We ran HSE06 on WMn2Ge (P4/mmm) and found that its density of states within about 0.2 eV of the Fermi level is 0.144 states/eV per atom.